Computed values

PBE+D3(BJ) gives Mo4SSe7 (space group P3m1) a hole mass (harmonic mean over directions) of 1.070 m_e.